(001)-oriented ferroelectric PbZr$_{0.5}$Ti$_{0.5}$O$_{3}$ film (P4mm) sandwiched between short-circuited rhodium-terminated RhAl(001) electrodes, 16 cation planes thick, ending in (Zr,Ti)O2 below and PbO above, ordered alloy, CsCl-type RhAl strained to fit the film, abrupt single-domain model / r²SCAN+rVV10 (remark: not checked against measurements; the electrode is strained by up to 5.2%) / E$_{up}$ − E$_{down}$ per unit area: -0.39 J/m^2 / top-electrode voltage at which both polarization states are equally stable (to first order): 0.26 V
(0001)-oriented wurtzite Al$_{0.67}$Sc$_{0.33}$N between short-circuited titanium-terminated TiN(111) electrodes, 8 cation planes thick, ordered alloy with zigzag chains of the rarer cation, rock-salt TiN strained to fit the film, single domain, with 1/3 O added for each outermost cation at its top interface / PBEsol with a finer k-mesh on r²SCAN+rVV10 geometries (remark: not checked against measurements; the electrode is strained by up to 5.6%; an interface reacted) / E$_{up}$ − E$_{down}$ per unit area: -0.42 J/m^2